First-principles data

Si: silicon with 2 B and 1 N added, and 2 Si removed, in charge state −1, structure 396daa was studied in PBEsol, where its net change in energy since the start equals -0.37 eV.